DFT results

- Ca<sub>6</sub>Pd<sub>5</sub> (space group C2/m), Cu-for-Pd substitution (site 1 of 3), 1 in 15: DFT-PBEsol energy of substitution 1.3 eV